DFT results

1. copper(II) titanate (CuTiO$_{3}$) in P$\bar{1}$, no. 2, neutral point defect Va$_{\mathrm{Ti}}$, 30-atom cell, from the pure elements: PBEsol (remark: doubtful) defect formation energy 10.81 eV
2. Mg$_{2}$Au$_{9}$Zn in P4/mmm, no. 123, neutral point defect Va$_{\mathrm{Au}}$ (site 1 of 4), 24-atom cell, from the pure elements: PET-MAD-S 1.6 (machine-learned potential) defect formation energy 0.38 eV
3. Rb$_{4}$IrO$_{4}$ in I4/m, no. 87, neutral point defect Va$_{\mathrm{O}}$, 36-atom cell, from the pure elements: HSE06 (remark: not the ground state; doubtful: it includes the strain energy of another functional's geometry) defect formation energy 3.62 eV
4. Ta$_{7}$W$_{5}$ in Cmmm, no. 65, neutral point defect Va$_{\mathrm{Ta}}$ (next to 7 Ta and 7 W), 24-atom cell, W-rich: HSE06 (remark: doubtful: it includes the strain energy of another functional's geometry) defect formation energy 4.47 eV
5. Sn$_{3}$Ge$_{5}$Se$_{3}$Te$_{5}$ in Pm, no. 6, neutral point defect Se$_{\mathrm{Sn}}$ (site 2 of 3), 32-atom cell, from the pure elements: PBEsol defect formation energy 0.96 eV
6. In$_{7}$GaAs$_{6}$Sb$_{2}$ in Pm, no. 6, neutral point defect O$_{\mathrm{i}}$, 32-atom cell, from the pure elements: LDA (remark: doubtful: it includes the strain energy of another functional's geometry) defect formation energy -1.61 eV
7. Sn$_{5}$Ge$_{4}$Si$_{7}$ in Pm, no. 6, neutral point defect Va$_{\mathrm{Sn}}$ (next to 1 Ge, 2 Si and 1 Sn), 32-atom cell, from the pure elements: HSE06 (remark: doubtful: it includes the strain energy of another functional's geometry) defect formation energy 1.22 eV
8. CoPt$_{4}$Ni$_{3}$Si$_{8}$ in Pm, no. 6, neutral point defect Va$_{\mathrm{Pt}}$ (site 1 of 4), 32-atom cell, from the pure elements: r2SCAN+rVV10 (remark: doubtful: it includes the strain energy of another functional's geometry) defect formation energy 2.38 eV